| Compound | Space group | System | Functional | Result |
|---|---|---|---|---|
| rock-salt CaO | Fm-3m | (100) surface | band alignment (HSE06, as a correction to r²SCAN+rVV10) | band-edge margin for hydrogen production at pH 7 with the HSE06 hybrid functional 4.36 eV; OER driving force of photogenerated holes at pH 7 from HSE06 -0.27 eV; limiting overpotential available for splitting neutral water on the most stable crystal face at the HSE06 level -0.27 eV |
| Er4SiSe3 | I4/mmm | - | r²SCAN+rVV10 | ΔE_f -1.83 eV per atom |